Computed values

We ran DFT-PBEsol on GaAl7As8 (space group Pmm2) and found that its formation energy is -0.4 eV per atom.
When rhombohedral Cd₄ZnSSe₄ (space group R3m, #160) is calculated with DFT (r2SCAN), the formation energy is -0.8 eV per atom.
When trigonal In₂TeSe (space group P-3m1, #164) is calculated with DFT (LDA), the formation energy is -0.4 eV per atom.
When hexagonal Ca₆PdBi₂ (space group P-62m, #189) is calculated with DFT (r2SCAN), the formation energy is -0.7 eV per atom.
When triclinic Ag₂CdSiSTe₃ (space group P1, #1) is calculated with DFT-PBEsol, the formation energy is -0.2 eV per atom.
When rhombohedral NaLiMn₂Cl₆ (space group R3, #146) is calculated with SCAN (remark: doubtful: it includes the strain energy of another functional's geometry), the formation energy is -1.8 eV per atom.
When monoclinic BaInGa₂Ge (space group C2, #5) is calculated with AM05 (remark: doubtful: it includes the strain energy of another functional's geometry), the formation energy is -0.4 eV per atom.
When monoclinic Co₆NiAgCu₄ (space group Cm, #8) is calculated with hybrid DFT (HSE06), the formation energy is 0.0 eV per atom.
We ran WC on monoclinic Zr₂Ta₂NbFe (space group C2/m, #12) (remark: doubtful: it includes the strain energy of another functional's geometry) and found that its formation energy is -0.1 eV per atom.
We ran DFT-PBEsol on orthorhombic VIr₂Al₈ (space group Immm, #71) and found that its formation energy is -0.6 eV per atom.
We ran DFT-PBEsol on triclinic Na₃Cu₃P₂S₈ (space group P1, #1) and found that its formation energy is -0.6 eV per atom.
When a sheet of Hf3V2S10 (space group C2/m) (1 layer) is calculated with DFT (LDA) (remark: doubtful: it includes the strain energy of another functional's geometry), the formation energy is -1.4 eV per atom.